Computed values

With r2SCAN+rVV10, we obtain for Sr6P3N in R-3 a single-axis rms displacement u_rms (Sr, 0 K) of 0.046 Å, a single-axis rms displacement u_rms (P, 0 K) of 0.057 Å and a single-axis rms displacement u_rms (N, 0 K) of 0.067 Å.
Calculations on Ho2Cu2In in P4/mbm with DFT (r2SCAN) yield an average linear thermal expansion coefficient at 100 K of 10.9 ppm/°C, an average linear thermal expansion coefficient at 200 K of 13.0 ppm/°C, an average linear thermal expansion coefficient at room temperature of 13.4 ppm/°C, an average linear thermal expansion coefficient at 400 K of 13.7 ppm/°C, an average linear thermal expansion coefficient at 500 K of 13.8 ppm/°C and an average linear thermal expansion coefficient at 700 K of 14.0 ppm/°C.